Relaxed structures from a DFT study of interstitial H near the interface of Al2O3 on As-terminated GaAs(001)

They can include metastable forms and reference structures, such as a clean host or a free molecule. Learned potentials proposed many of the starting structures, and made any amorphous part.

A periodic cell (Al56As56Ga48H5O78, net moment 1 μB), relaxed in r2SCAN:
243
Lattice="11.3358 0 0 0 11.3358 0 -0.0883 -0.3394 31.3893" pbc="T T T"
As 9.909 3.697 0.13
As 3.649 3.547 0.267
As 1.114 6.539 0.271
As 7.5 7.246 0.319
As 1.103 0.496 0.411
As 10.253 10.047 0.501
H 0.07 5.515 0.642
As 4.893 10.132 0.721
As 6.571 0.574 0.918
Ga 8.491 5.341 1.54
Ga 0.008 2.41 1.671
Ga 5.38 2.658 1.747
Ga 2.737 5.297 1.694
Ga 11.317 8.15 1.743
Ga 5.9 8.171 1.885
Ga 2.856 11.057 1.893
Ga 8.573 10.885 2.047
As 7.069 3.925 3.04
As 4.243 6.747 3.069
As 9.879 6.704 3.135
As 1.365 3.864 3.17
As 1.465 9.499 3.202
As 9.937 1.137 3.263
As 4.191 1.166 3.329
As 7.147 9.525 3.463
Ga 5.654 5.33 4.514
Ga 8.455 2.546 4.596
Ga 11.289 5.292 4.572
Ga 2.855 8.089 4.612
Ga 0.031 10.965 4.603
Ga 2.746 2.538 4.702
Ga 8.563 8.047 4.731
Ga 5.643 11.026 4.699
As 4.248 3.948 6.019
As 9.875 3.922 6.041
As 1.409 6.684 6.008
As 4.219 9.556 6.045
As 1.383 1.05 6.075
As 7.089 1.108 6.053
As 7.044 6.678 6.054
As 9.964 9.553 6.052
Ga 5.646 2.517 7.446
Ga 0.029 8.124 7.446
Ga 8.51 10.982 7.446
Ga 11.286 2.473 7.456
Ga 2.824 5.32 7.469
Ga 8.466 5.299 7.488
Ga 5.652 8.15 7.452
Ga 2.815 10.973 7.483
As 4.247 1.081 8.862
As 9.896 1.058 8.894
As 1.392 3.883 8.865
As 7.053 3.892 8.9
As 9.909 6.737 8.857
As 4.233 6.75 8.883
As 1.406 9.537 8.886
As 7.081 9.566 8.86
Ga 2.818 2.478 10.292
Ga 8.47 2.473 10.309
Ga 5.654 5.34 10.297
Ga 11.302 5.303 10.276
Ga 2.818 8.147 10.322
Ga 8.493 8.141 10.284
Ga -0.027 10.941 10.29
Ga 5.677 11.01 10.278
As 1.401 1.023 11.673
As 7.091 1.056 11.746
As 4.235 3.931 11.696
As 9.849 3.935 11.707
As 1.388 6.695 11.707
As 7.091 6.729 11.726
As 9.874 9.547 11.729
As 4.249 9.601 11.684
Ga 11.259 2.437 13.005
Ga 5.692 2.555 13.097
Ga 11.265 8.072 13.106
Ga 5.688 8.207 13.073
Ga 2.842 10.995 13.135
Ga 2.804 5.3 13.155
Ga 8.454 5.318 13.236
Ga 8.495 10.966 13.206
As 1.361 3.758 14.429
As 9.955 1.08 14.533
As 4.265 1.179 14.479
As 4.291 6.802 14.492
As 1.385 9.482 14.452
As 7.038 9.531 14.611
As 7.038 3.879 14.677
As 9.91 6.717 14.664
Ga 11.23 5.023 15.901
Ga 2.831 8.166 15.913
Ga 0.115 10.965 15.893
Ga 5.662 11.122 15.901
Ga 2.8 2.484 15.982
Ga 5.488 5.3 16.014
Ga 8.537 2.42 16.075
Ga 8.539 8.214 16.116
As 1.921 6.051 17.007
As 9.581 10.137 17.136
As 3.702 10.188 17.149
As 1.852 0.602 17.387
As 3.704 4.33 17.432
As 7.041 1.012 17.54
As 10.126 3.579 17.497
As 7.047 6.681 17.494
H 5.944 2.099 17.715
H 1.435 6.278 18.426
Al 8.698 5.203 18.575
Al 10.04 9.836 19.403
Al 4.241 10.255 19.496
O 9.738 6.107 19.674
Al 6.396 7.387 19.712
O 10.904 8.324 19.95
O 5.07 8.728 20.015
O 5.306 0.284 20.085
O 8.184 4.334 20.142
O 8.41 10.127 20.111
O 2.238 7.49 20.226
O 2.574 10.306 20.174
Al 7.268 0.122 20.267
O 2.722 1.981 20.257
Al 1.476 0.564 20.404
O 5.475 3.241 20.411
O 5.127 6.252 20.441
Al 1.192 9.069 20.388
O 0.06 10.648 20.407
O 8.254 1.597 20.555
Al 4.438 1.788 20.564
O 0.255 1.956 20.599
O 0.354 4.624 20.612
Al 3.944 7.548 20.7
Al 7.242 3.064 20.802
O 2.84 4.676 20.797
Al 1.546 5.907 20.767
O 7.747 7.738 20.781
Al 1.531 3.26 20.93
Al 9.887 4.751 20.907
Al 9.595 7.416 20.902
Al 4.59 4.692 21.118
Al 9.982 1.654 21.278
Al 7.873 9.234 21.847
O 9.695 3.265 22.058
O 9.606 8.897 22.139
O 7.203 10.915 22.104
O 9.741 6.052 22.154
O 1.065 9.05 22.165
O 1.766 0.613 22.28
O 4.392 1.698 22.336
O 3.766 7.712 22.436
Al 10.934 10.117 22.381
O 10.142 0.398 22.494
O 1.327 6.362 22.492
O 7.007 2.909 22.582
O 4.845 4.532 22.837
O 1.477 3.434 22.881
O 4.143 10.242 22.946
Al 3.4 0.388 23.015
Al 2.071 7.906 23.013
O 6.681 8.518 23.155
Al 4.939 8.807 23.258
Al 5.445 2.606 23.431
Al 8.568 3.058 23.407
Al 1.338 1.791 23.57
Al 7.508 0.219 23.736
Al 1.314 5.053 23.684
Al 9.54 5.936 23.875
O 8.632 1.544 24.225
O 11.197 10.318 24.189
O 6.008 0.938 24.347
O 8.499 4.511 24.353
Al 10.039 0.4 24.53
O 2.74 1.127 24.495
O 8.761 7.387 24.45
O -0.043 1.79 24.613
Al 4.601 5.061 24.57
O 11.102 5.368 24.63
O 2.758 5.604 24.577
O 8.648 10.407 24.553
O 2.056 8.474 24.671
Al 6.737 7.665 24.806
O 4.951 3.325 24.933
O 4.925 8.239 24.931
O 6.286 5.932 25.004
Al 9.119 8.885 25.338
Al 0.775 9.51 25.402
Al 7.505 4.896 25.816
Al 3.484 9.003 25.803
Al 5.611 0.367 25.98
O 4.249 10.596 25.951
Al 2.852 0.545 26.187
O 7.565 8.506 26.25
O 10.726 8.745 26.3
Al -0.028 1.967 26.396
Al 2.731 6.034 26.368
O 1.907 10.347 26.39
O 10.293 0.498 26.508
O 4.152 5.043 26.476
Al 10.826 5.13 26.454
O 8.992 5.611 26.609
Al 4.733 3.39 26.707
O 4.471 1.526 26.82
O 1.701 1.883 26.8
O 6.993 0.061 26.905
O 10.617 3.473 26.948
O 6.572 3.828 26.935
O 1.132 5.62 26.954
O 3.165 7.681 26.963
Al 7.7 8.372 27.974
Al 11.107 8.69 28.13
Al 10.315 0.29 28.287
O 3.744 3.151 28.411
Al 8.834 5.637 28.39
Al 1.765 2.37 28.542
O 7.419 6.707 28.494
Al 6.941 0.124 28.621
O 9.384 8.599 28.607
Al 4.456 1.394 28.724
O 11.175 1.771 28.706
Al 6.827 3.559 28.7
O 10.549 5.5 28.666
O 1.039 7.619 28.691
O 0.206 10.344 28.688
Al 2.967 7.709 28.759
O 8.511 3.98 28.889
Al 1.047 5.742 28.908
O 5.149 -0.236 28.982
O 2.683 0.879 28.991
O 6.249 1.927 28.974
Al 10.559 3.535 28.951
O 8.773 -0.013 29.115
O 1.063 3.888 29.113
O 2.909 5.894 29.072
O 7.05 9.498 29.189
O 4.844 7.764 29.281
O 5.67 4.831 29.352
O 2.968 9.428 29.372
Al 3.913 4.488 29.624
Al 1.785 10.758 29.565
Al 6.093 6.535 29.74
Al 4.807 9.53 29.712
Al 8.729 9.683 29.984
H 6.868 0.402 30.85
H 8.749 2.284 31.374

A periodic cell (Al56As56Ga48H5O78, net moment 1 μB), relaxed in r2SCAN:
243
Lattice="11.3358 0 0 0 11.3358 0 -0.0883 -0.3394 31.3893" pbc="T T T"
As 9.615 3.423 0.05
H 2.287 1.889 0.129
As 3.782 3.674 0.275
As 1.11 6.528 0.259
As 1.3 0.727 0.382
H 0.028 5.477 0.448
As 7.354 7.085 0.459
As 9.467 9.286 0.6
As 4.865 10.108 0.74
As 6.524 0.573 0.953
Ga 8.588 5.16 1.495
Ga 11.114 2.413 1.632
Ga 2.65 5.255 1.717
Ga 5.401 2.667 1.792
Ga 11.302 8.043 1.781
Ga 2.845 11.025 1.934
Ga 5.79 8.147 1.978
Ga 8.412 10.807 2.134
As 7.068 3.919 3.085
As 4.153 6.695 3.117
As 1.272 3.788 3.151
As 9.835 6.624 3.164
As 1.392 9.491 3.185
As 9.874 1.029 3.255
As 4.16 1.159 3.349
As 7.018 9.477 3.573
Ga 5.611 5.295 4.544
Ga 8.406 2.47 4.598
Ga 11.25 5.229 4.59
Ga 2.773 8.066 4.625
Ga 11.307 10.924 4.63
Ga 2.677 2.511 4.7
Ga 8.513 7.991 4.747
Ga 5.548 11.009 4.771
As 4.188 3.912 6.03
As 9.827 3.856 6.049
As 1.347 6.649 6.026
As 1.333 1.015 6.089
As 7.034 1.074 6.088
As 6.995 6.639 6.085
As 4.128 9.524 6.083
As 9.909 9.506 6.07
Ga 11.241 2.436 7.476
Ga 5.59 2.49 7.467
Ga 8.422 5.246 7.497
Ga 2.778 5.294 7.48
Ga 5.597 8.121 7.468
Ga 11.309 8.084 7.469
Ga 2.746 10.944 7.519
Ga 8.462 10.945 7.465
As 9.851 1.022 8.911
As 4.196 1.051 8.881
As 1.348 3.854 8.877
As 7.004 3.859 8.919
As 4.186 6.72 8.9
As 9.857 6.694 8.871
As 1.346 9.502 8.912
As 7.03 9.535 8.876
Ga 8.428 2.443 10.323
Ga 2.775 2.454 10.308
Ga 5.612 5.316 10.312
Ga 11.261 5.274 10.29
Ga 2.775 8.12 10.337
Ga 8.447 8.109 10.297
Ga 11.26 10.912 10.315
Ga 5.634 10.985 10.294
As 1.36 0.998 11.688
As 4.195 3.908 11.71
As 9.808 3.909 11.719
As 1.348 6.668 11.722
As 7.05 6.703 11.743
As 9.828 9.517 11.746
As 4.208 9.575 11.697
As 7.05 1.03 11.761
Ga 11.223 2.418 13.016
Ga 5.658 2.537 13.109
Ga 11.231 8.05 13.12
Ga 5.651 8.188 13.086
Ga 2.807 10.974 13.147
Ga 2.769 5.28 13.169
Ga 8.42 5.297 13.248
Ga 8.458 10.945 13.22
As 1.328 3.738 14.441
As 9.922 1.063 14.543
As 4.233 1.16 14.488
As 4.257 6.783 14.505
As 1.353 9.461 14.465
As 7.005 9.511 14.623
As 7.006 3.859 14.689
As 9.88 6.695 14.674
Ga 11.204 5.006 15.914
Ga 2.801 8.15 15.929
Ga 0.086 10.951 15.9
Ga 5.633 11.106 15.909
Ga 2.773 2.47 15.99
Ga 5.461 5.285 16.026
Ga 8.512 2.407 16.084
Ga 8.514 8.198 16.121
As 1.894 6.035 17.023
As 9.552 10.125 17.137
As 3.677 10.175 17.159
As 1.828 0.589 17.394
As 3.678 4.315 17.441
As 7.02 0.998 17.544
As 10.099 3.565 17.511
As 7.028 6.673 17.495
H 5.924 2.085 17.724
H 1.404 6.255 18.443
Al 8.691 5.214 18.58
Al 10.046 9.849 19.401
Al 4.248 10.271 19.498
O 9.744 6.123 19.665
Al 6.406 7.404 19.711
O 10.917 8.339 19.943
O 5.084 8.748 20.014
O 5.308 0.302 20.085
O 8.419 10.151 20.112
O 2.73 2.003 20.246
O 8.182 4.364 20.153
O 2.251 7.512 20.218
O 2.584 10.326 20.176
Al 7.272 0.144 20.26
Al 1.483 0.585 20.389
O 5.482 3.261 20.408
O 5.137 6.27 20.437
Al 1.204 9.088 20.382
O 0.067 10.666 20.4
O 8.257 1.622 20.544
Al 4.444 1.809 20.559
O 0.264 1.978 20.591
O 0.363 4.647 20.607
Al 3.955 7.566 20.694
Al 7.246 3.086 20.804
O 2.85 4.7 20.79
Al 1.556 5.93 20.76
O 7.763 7.76 20.77
Al 1.541 3.284 20.921
Al 9.896 4.772 20.903
Al 9.607 7.433 20.895
Al 4.599 4.713 21.116
Al 9.988 1.678 21.264
Al 7.889 9.26 21.834
O 9.703 3.286 22.05
O 9.758 6.073 22.149
O 9.621 8.919 22.131
O 7.211 10.939 22.101
O 1.076 9.071 22.158
O 1.778 0.636 22.267
O 4.399 1.72 22.332
O 3.781 7.734 22.429
Al 10.946 10.145 22.366
O 10.142 0.421 22.478
O 1.344 6.388 22.487
O 7.017 2.93 22.583
O 4.857 4.557 22.833
O 1.497 3.462 22.87
O 4.163 10.264 22.94
Al 3.409 0.405 23.006
Al 2.088 7.933 23.006
O 6.702 8.537 23.139
Al 4.961 8.828 23.243
Al 5.454 2.623 23.43
Al 8.581 3.081 23.402
Al 1.356 1.818 23.553
Al 7.521 0.242 23.732
Al 1.331 5.079 23.679
Al 9.561 5.958 23.872
O 8.642 1.568 24.22
O 11.223 10.364 24.169
O 6.019 0.957 24.345
O 8.522 4.533 24.351
O 8.776 7.411 24.437
Al 10.056 0.432 24.512
O 2.748 1.143 24.485
O 8.669 10.434 24.548
O -0.035 1.831 24.579
Al 4.617 5.085 24.565
O 11.122 5.395 24.628
O 2.774 5.635 24.573
O 2.088 8.526 24.658
Al 6.765 7.683 24.789
O 4.956 3.346 24.927
O 4.954 8.262 24.917
O 6.308 5.952 24.997
Al 9.139 8.908 25.323
Al 0.801 9.559 25.381
Al 7.528 4.917 25.813
Al 3.52 9.017 25.784
Al 5.615 0.39 25.977
O 4.25 10.62 25.95
Al 2.855 0.58 26.186
O 7.583 8.53 26.236
O 10.756 8.777 26.265
Al -0.012 2.027 26.356
Al 2.748 6.056 26.366
O 1.894 10.399 26.406
O 10.325 0.548 26.494
O 4.173 5.071 26.468
Al 10.842 5.149 26.457
O 9.008 5.658 26.602
Al 4.752 3.416 26.702
O 4.477 1.552 26.815
O 1.715 1.942 26.774
O 6.991 0.084 26.91
O 10.626 3.502 26.944
O 6.588 3.848 26.924
O 3.187 7.709 26.948
O 1.149 5.645 26.952
Al 7.723 8.438 27.961
Al 11.139 8.735 28.087
Al 10.354 0.362 28.266
O 3.771 3.192 28.407
Al 8.862 5.683 28.382
Al 1.748 2.41 28.522
O 7.479 6.79 28.545
O 9.417 8.69 28.55
Al 6.944 0.183 28.625
Al 4.459 1.435 28.72
O 11.231 1.811 28.723
Al 6.847 3.595 28.698
O 10.569 5.544 28.682
O 1.057 7.661 28.666
Al 2.978 7.746 28.741
O 0.201 10.381 28.705
O 8.513 4.046 28.865
Al 1.062 5.776 28.897
O 5.153 -0.193 29.009
O 2.683 0.915 28.962
O 6.255 1.965 28.965
O 2.929 5.938 29.05
O 8.812 0.083 29.094
Al 10.564 3.566 29.082
O 1.087 3.931 29.138
O 7.101 9.575 29.176
O 5.697 4.896 29.311
O 4.872 7.82 29.267
O 2.971 9.462 29.356
Al 1.789 10.788 29.54
Al 3.946 4.546 29.595
Al 6.116 6.591 29.728
Al 4.789 9.576 29.726
Al 8.79 9.8 29.892
H 6.901 0.343 30.902

A periodic cell (Al56As56Ga48H5O78, charge -1), relaxed in r2SCAN:
243
Lattice="11.3358 0 0 0 11.3358 0 -0.0883 -0.3394 31.3893" pbc="T T T"
As 9.654 3.423 0.034
As 3.691 3.537 0.264
As 1.129 6.511 0.298
As 0.87 0.24 0.405
As 7.531 7.209 0.394
H 0.071 5.439 0.505
As 10.244 9.857 0.613
As 4.892 10.123 0.721
As 6.593 0.556 0.955
Ga 8.563 5.19 1.421
Ga 11.191 2.401 1.578
Ga 2.706 5.233 1.706
Ga 5.393 2.625 1.776
Ga 0.02 8.002 1.877
Ga 5.882 8.128 1.895
Ga 2.772 10.955 1.883
Ga 8.586 10.866 2.134
As 7.078 3.909 3.049
As 1.315 3.781 3.147
As 4.225 6.699 3.088
As 9.833 6.593 3.164
As 4.122 1.112 3.299
As 9.949 1.116 3.31
As 1.459 9.427 3.286
As 7.123 9.483 3.486
Ga 5.652 5.287 4.516
Ga 8.424 2.515 4.603
Ga 11.28 5.221 4.575
Ga 0.017 10.925 4.643
Ga 2.712 2.497 4.688
Ga 2.864 8.022 4.663
Ga 8.548 7.99 4.734
Ga 5.601 10.995 4.687
As 4.226 3.904 6.015
As 1.391 6.623 6.031
As 1.377 1.014 6.102
As 7.055 1.069 6.055
As 9.861 3.872 6.064
As 7.028 6.639 6.075
As 4.215 9.519 6.073
As 9.941 9.504 6.069
Ga 5.625 2.484 7.447
Ga 8.485 10.945 7.444
Ga 11.272 2.433 7.474
Ga 2.814 5.271 7.478
Ga 8.458 5.262 7.497
Ga 0.017 8.08 7.455
Ga 5.648 8.116 7.471
Ga 2.807 10.937 7.501
As 9.874 1.02 8.902
As 4.237 1.051 8.879
As 1.379 3.846 8.884
As 7.037 3.859 8.908
As 4.219 6.714 8.893
As 9.896 6.703 8.874
As 1.392 9.501 8.898
As 7.07 9.537 8.88
Ga 2.808 2.447 10.306
Ga 8.457 2.445 10.314
Ga 5.644 5.312 10.303
Ga 11.294 5.274 10.288
Ga 2.808 8.115 10.328
Ga 8.487 8.116 10.297
Ga 11.294 10.91 10.296
Ga 5.668 10.985 10.292
As 1.386 0.995 11.682
As 4.225 3.909 11.707
As 9.836 3.91 11.716
As 1.378 6.671 11.721
As 7.08 6.705 11.736
As 9.865 9.524 11.745
As 4.237 9.574 11.693
As 7.082 1.034 11.76
Ga 11.25 2.417 13.012
Ga 5.685 2.539 13.106
Ga 11.26 8.052 13.119
Ga 5.68 8.188 13.081
Ga 2.831 10.971 13.141
Ga 2.798 5.282 13.166
Ga 8.447 5.3 13.243
Ga 8.489 10.949 13.218
As 1.351 3.743 14.436
As 9.947 1.068 14.544
As 4.255 1.162 14.479
As 4.284 6.788 14.505
As 1.379 9.463 14.466
As 7.029 9.515 14.619
As 7.03 3.868 14.685
As 9.9 6.702 14.673
Ga 11.224 5.012 15.91
Ga 2.831 8.158 15.931
Ga 0.108 10.952 15.902
Ga 5.657 11.115 15.905
Ga 2.794 2.47 15.982
Ga 5.486 5.291 16.029
Ga 8.529 2.414 16.082
Ga 8.531 8.205 16.126
As 1.919 6.039 17.017
As 9.572 10.127 17.142
As 3.701 10.186 17.163
As 1.848 0.597 17.387
As 3.699 4.314 17.435
As 7.035 1.01 17.537
As 10.112 3.582 17.508
As 7.039 6.685 17.509
H 5.938 2.099 17.699
H 1.436 6.264 18.437
Al 8.7 5.221 18.593
Al 10.033 9.854 19.416
Al 4.243 10.281 19.514
O 9.736 6.132 19.689
Al 6.397 7.413 19.729
O 10.9 8.343 19.959
O 5.075 8.754 20.021
O 5.311 0.312 20.091
O 8.402 10.146 20.114
O 2.718 2.003 20.245
O 8.186 4.36 20.152
O 2.238 7.516 20.229
O 2.575 10.332 20.179
Al 7.269 0.141 20.305
Al 1.469 0.59 20.406
O 5.479 3.272 20.404
O 5.121 6.279 20.44
Al 1.185 9.098 20.395
O 0.065 10.671 20.383
O 8.248 1.625 20.546
Al 4.436 1.822 20.556
O 0.25 1.984 20.582
O 0.352 4.648 20.606
Al 3.943 7.579 20.709
Al 7.243 3.091 20.811
O 2.84 4.696 20.796
Al 1.547 5.927 20.765
O 7.744 7.76 20.801
Al 1.525 3.281 20.936
Al 9.888 4.779 20.928
Al 9.596 7.441 20.922
Al 4.591 4.718 21.121
Al 9.98 1.682 21.274
Al 7.871 9.252 21.879
O 9.697 3.289 22.063
O 9.608 8.924 22.147
O 7.219 10.941 22.124
O 9.742 6.08 22.174
O 1.056 9.079 22.17
O 1.752 0.647 22.275
O 4.382 1.749 22.322
O 3.767 7.746 22.44
Al 10.924 10.157 22.405
O 10.139 0.429 22.474
O 1.323 6.379 22.485
O 7.02 2.942 22.583
O 4.858 4.564 22.834
O 1.453 3.459 22.877
O 4.145 10.284 22.899
Al 3.394 0.431 22.999
Al 2.065 7.92 23.003
O 6.677 8.562 23.178
Al 4.933 8.853 23.271
Al 5.449 2.644 23.423
Al 8.579 3.078 23.424
Al 1.307 1.816 23.581
Al 1.307 5.078 23.692
Al 7.529 0.244 23.763
Al 9.536 5.972 23.903
O 8.645 1.568 24.249
O 11.208 10.371 24.194
O 6.006 0.996 24.291
O 8.497 4.54 24.355
O 2.741 1.187 24.468
O 8.742 7.425 24.459
Al 10.045 0.426 24.645
Al 4.612 5.095 24.573
O 11.105 5.406 24.642
O 2.766 5.626 24.561
O 8.665 10.425 24.577
O -0.039 1.816 24.665
O 2.045 8.451 24.661
O 4.963 3.36 24.932
Al 6.73 7.717 24.852
O 4.917 8.286 24.941
O 6.289 5.976 25.01
Al 9.118 8.899 25.379
Al 0.777 9.512 25.374
Al 7.51 4.935 25.821
Al 3.458 9.064 25.801
Al 5.565 0.44 25.911
O 4.247 10.653 25.865
Al 2.85 0.585 26.146
Al 2.744 6.086 26.349
O 7.589 8.53 26.317
O 10.753 8.723 26.266
O 1.968 10.344 26.29
Al -0.024 1.98 26.481
O 4.159 5.087 26.465
Al 10.844 5.16 26.483
O 10.314 0.501 26.554
O 8.999 5.655 26.599
Al 4.732 3.431 26.712
O 6.935 0.074 26.795
O 4.44 1.569 26.806
O 1.73 1.889 26.817
O 6.569 3.877 26.935
O 10.623 3.51 26.962
O 1.163 5.651 26.952
O 3.186 7.724 26.961
Al 7.779 8.504 28.066
Al 11.189 8.754 28.093
Al 10.358 0.311 28.408
O 3.739 3.206 28.406
Al 8.865 5.686 28.38
Al 6.882 0.247 28.501
O 0.446 10.377 28.451
Al 1.762 2.408 28.56
O 10.578 5.562 28.649
O 7.531 6.825 28.57
O 9.47 8.86 28.592
Al 4.425 1.446 28.73
O 11.249 1.825 28.666
Al 6.835 3.612 28.705
O 1.079 7.65 28.697
Al 3.025 7.743 28.763
O 5.14 -0.187 28.938
O 8.599 0.304 28.898
O 6.188 2.002 28.929
O 8.503 4.058 28.872
Al 1.079 5.784 28.902
Al 10.566 3.562 29.044
O 2.683 0.94 29.099
O 1.084 3.942 29.141
O 2.947 5.939 29.094
O 4.931 7.806 29.265
O 7.126 9.633 29.268
O 5.695 4.901 29.356
O 3.054 9.451 29.366
Al 1.831 10.74 29.53
Al 3.942 4.53 29.631
Al 4.905 9.573 29.701
Al 6.171 6.591 29.763
Al 8.917 10.117 29.89
H 10.335 -0.318 29.994
H 6.871 0.416 30.893

A periodic cell (Al56As56Ga48H5O78, charge -1), relaxed in r2SCAN:
243
Lattice="11.3358 0 0 0 11.3358 0 -0.0883 -0.3394 31.3893" pbc="T T T"
As 10.125 3.948 0.185
H 11.212 4.987 0.322
As 7.464 7.214 0.28
As 1.807 7.253 0.366
As 10.268 10.162 0.426
As 3.81 3.875 0.504
As 4.931 10.157 0.707
As 6.594 0.631 0.889
Ga 0.149 2.4 1.551
Ga 8.563 5.424 1.571
Ga 0.014 8.333 1.669
Ga 2.939 11.279 1.715
Ga 5.488 2.757 1.803
Ga 2.831 5.567 1.844
Ga 5.957 8.243 1.894
Ga 8.621 10.935 1.987
As 1.399 3.981 3.13
As 7.16 4.033 3.083
As 9.979 6.821 3.098
As 1.516 9.739 3.095
As 10.002 1.223 3.179
As 4.349 6.919 3.209
As 4.25 1.262 3.315
As 7.207 9.616 3.45
Ga 0.012 5.393 4.549
Ga 8.572 2.646 4.568
Ga 5.747 5.44 4.566
Ga 2.895 8.331 4.579
Ga 0.093 11.111 4.562
Ga 2.803 2.677 4.652
Ga 8.653 8.158 4.696
Ga 5.702 11.126 4.677
As 7.164 1.213 6.019
As 4.308 4.047 6.017
As 9.946 4.031 6.045
As 1.47 6.836 5.955
As 10.039 9.674 6.026
As 1.446 1.184 6.052
As 7.145 6.799 6.066
As 4.277 9.701 6.066
Ga 0.014 2.581 7.447
Ga 5.709 2.607 7.424
Ga 2.873 5.449 7.424
Ga 0.082 8.229 7.421
Ga 5.708 8.255 7.437
Ga 8.567 11.081 7.418
Ga 8.531 5.394 7.492
Ga 2.858 11.106 7.478
As 1.45 4.002 8.846
As 7.135 9.669 8.848
As 4.301 1.19 8.861
As 9.949 1.155 8.879
As 7.102 3.984 8.892
As 4.284 6.849 8.868
As 9.97 6.838 8.852
As 1.454 9.641 8.872
Ga 2.862 2.585 10.277
Ga 8.512 2.556 10.295
Ga 0.014 5.394 10.267
Ga 5.691 5.424 10.283
Ga 2.859 8.239 10.301
Ga 8.535 8.229 10.268
Ga 0.01 11.028 10.275
Ga 5.719 11.098 10.265
As 1.438 1.113 11.654
As 7.131 1.135 11.737
As 4.274 4.019 11.697
As 9.889 4.017 11.697
As 1.431 6.783 11.7
As 7.131 6.811 11.713
As 9.911 9.628 11.721
As 4.288 9.684 11.673
Ga 11.284 2.504 12.995
Ga 5.721 2.622 13.087
Ga 2.83 5.378 13.15
Ga 11.293 8.144 13.097
Ga 5.717 8.279 13.06
Ga 2.865 11.071 13.116
Ga 8.483 5.389 13.223
Ga 8.519 11.031 13.197
As 1.38 3.826 14.42
As 1.407 9.556 14.441
As 9.976 1.139 14.527
As 4.288 1.243 14.468
As 4.319 6.874 14.482
As 7.059 9.597 14.61
As 7.065 3.943 14.665
As 9.934 6.784 14.658
Ga 5.67 -0.154 15.9
Ga 11.239 5.077 15.899
Ga 2.847 8.229 15.898
Ga 0.135 11.03 15.895
Ga 2.814 2.539 15.966
Ga 5.506 5.357 15.998
Ga 8.542 2.462 16.066
Ga 8.558 8.273 16.113
As 1.939 6.107 16.984
As 9.603 10.19 17.149
As 3.701 10.249 17.151
As 1.865 0.667 17.386
As 3.72 4.384 17.413
As 7.034 1.066 17.546
As 10.136 3.609 17.487
As 7.065 6.71 17.481
H 5.936 2.154 17.708
H 1.472 6.351 18.399
Al 8.657 5.17 18.583
Al 9.974 9.814 19.422
Al 4.174 10.257 19.512
O 9.691 6.052 19.699
Al 6.316 7.382 19.675
O 10.816 8.291 19.953
O 5.001 8.729 20.01
O 5.261 0.265 20.13
O 8.129 4.271 20.146
O 8.328 10.072 20.108
O 2.146 7.433 20.248
O 2.504 10.263 20.208
Al 7.207 0.073 20.31
O 5.016 6.247 20.304
O 2.659 1.904 20.356
Al 1.108 9.014 20.412
Al 1.413 0.505 20.523
O 5.402 3.202 20.483
O -0.004 10.602 20.456
O 8.194 1.54 20.588
Al 4.374 1.746 20.657
O 0.195 1.893 20.663
O 0.289 4.558 20.672
Al 3.867 7.54 20.683
Al 7.18 3.013 20.832
O 2.768 4.595 20.793
Al 1.491 5.835 20.814
O 7.658 7.678 20.785
Al 9.824 4.691 20.932
Al 9.519 7.365 20.909
Al 1.469 3.197 21.011
Al 4.527 4.716 21.091
Al 9.919 1.582 21.326
Al 7.783 9.148 21.867
O 9.618 3.198 22.089
O 9.518 8.83 22.15
O 7.149 10.842 22.138
O 9.675 6.003 22.16
O 0.976 8.975 22.188
O 1.678 0.562 22.394
O 4.32 1.598 22.428
O 3.686 7.719 22.413
Al 10.845 10.044 22.426
O 10.045 0.317 22.534
O 1.295 6.283 22.537
O 6.946 2.789 22.615
O 4.785 4.919 22.756
O 1.435 3.362 22.966
Al 2.007 7.843 23.03
O 4.089 10.206 23.028
Al 3.286 0.31 23.146
O 6.596 8.465 23.189
Al 4.849 8.748 23.304
Al 5.527 2.219 23.515
Al 8.518 2.958 23.45
Al 1.283 1.736 23.723
Al 7.505 0.058 23.788
Al 1.287 4.993 23.754
Al 9.482 5.869 23.875
O 11.134 10.229 24.222
O 8.551 1.441 24.278
O 8.441 4.443 24.341
O 5.977 0.72 24.422
Al 4.576 5.045 24.473
O 8.675 7.301 24.452
Al 9.989 0.305 24.623
O 11.033 5.297 24.633
O 2.74 5.522 24.64
O 8.612 10.282 24.607
O 2.657 1.006 24.654
O 11.191 1.717 24.694
O 5.02 3.298 24.741
O 1.98 8.357 24.695
Al 6.64 7.605 24.839
O 4.837 8.191 24.975
O 6.218 5.881 25.062
Al 9.04 8.752 25.394
Al 0.677 9.361 25.419
Al 7.48 4.859 25.799
Al 3.362 8.901 25.905
Al 5.527 0.198 26.073
O 4.131 10.503 26.142
O 7.482 8.394 26.286
O 10.636 8.588 26.32
Al 10.738 5.026 26.446
O 1.795 10.16 26.428
Al 2.679 0.421 26.456
O 10.211 0.359 26.542
Al 11.19 1.879 26.515
Al 4.894 3.262 26.491
O 4.117 4.797 26.508
Al 2.738 5.854 26.453
O 8.933 5.569 26.604
O 4.531 1.54 26.82
O 1.577 1.896 26.845
O 6.939 -0.116 26.939
O 6.627 3.69 26.863
O 1.08 5.446 26.895
O 10.444 3.389 26.955
O 3.123 7.517 27.023
Al 7.597 8.227 28.011
Al 11.015 8.512 28.163
Al 10.221 0.113 28.33
Al 8.773 5.556 28.392
O 2.658 0.501 28.471
O 7.313 6.553 28.489
O 10.489 5.43 28.622
O 9.286 8.413 28.639
Al 6.899 -0.001 28.657
Al 4.415 1.26 28.695
O 11.013 1.645 28.68
Al 1.734 2.205 28.673
Al 6.798 3.435 28.663
O 0.959 7.433 28.691
O 0.123 10.167 28.685
O 3.514 2.84 28.776
Al 0.985 5.552 28.753
O 6.228 1.814 28.941
Al 10.439 3.418 28.948
O 8.465 3.89 28.895
Al 2.902 7.532 28.867
O 2.82 5.675 28.981
O 5.121 10.998 29.028
O 8.682 -0.211 29.137
O 0.924 3.757 29.109
O 6.936 9.327 29.234
O 5.597 4.659 29.267
O 4.774 7.582 29.344
O 2.963 9.276 29.335
Al 1.756 10.577 29.466
Al 3.853 4.339 29.669
Al 4.797 9.381 29.709
Al 6.011 6.349 29.773
Al 8.629 9.467 30.069
H 6.893 0.46 30.824
H 0.841 5.915 30.976
As 1.673 0.85 31.364
